When AgAl [P4<sub>2</sub>/mmc] is calculated with WC, the electronic density of states near the Fermi level (within about 0.2 eV) is 0.310 states/eV per atom.